At the DD-RSH-CAM level, molybdenum incorporated on the beryllium sublattice (Mo_Be) in bromellite (beryllium monoxide) (remark: not converged with the cell's size; less sure for a partly filled d or f shell; the host's gap may be too wide) shows an ε(−3/−4) − E_v of 10.19 eV and an E_c − ε(−3/−4) of 1.48 eV.
According to HSE06, interstitial Co in monoclinic HfO2 (space group P21/c) (remark: a lower state may be missing; less sure for a partly filled d or f shell; the host's gap may be too narrow; this method missed its lab check) has an ε(0/−1) − E_v of 5.10 eV and an E_c − ε(0/−1) of 0.58 eV.
According to r2SCAN with HSE06 band edges + a polaron self-interaction correction, boron incorporated on the carbon sublattice (B_C) in silicon carbodiimide nitride (space group Aea2) (remark: the host's gap may be too narrow; this method missed its lab check) has an ε(0/−1) − E_v of 2.28 eV and an E_c − ε(0/−1) of 3.49 eV.
At the HSE06 + a hydrogenic model with r2SCAN's band mass level, copper in an interstitial position (Cu_i) in ordered GeSe0.75S0.25 (space group P-1) (ordered phase of the alloy) (remark: a lower state may be missing; less sure for a partly filled d or f shell; this method missed its lab check) shows an ε(+1/0) − E_v of 1.45 eV and an E_c − ε(+1/0) of 0.01 eV.